PBE0-D3(BJ)/SMD//B3LYP-D4 gives Si–N bond cleavage by H3PO4 together with H3O⁺ in the silicon nitride cluster model Si(NH2)(OH)2-N(SiH3)2 in aqueous solution (1 M pre-complexed etchant, +3 explicit H2O, associative route) (remark: this method missed its lab check; the change with temperature is unreliable; probably overstates the barrier, as another protonated group would leave first; ωB97M-V's Si-N barriers are far below those from measured etch rates) a per-bond log10 TST rate (rate in s⁻¹) for 1 M preassociated etchant at T = 80 °C of 7.1 and a per-bond log10 TST rate (rate in s⁻¹) for 1 M preassociated etchant at T = 160 °C of 7.7.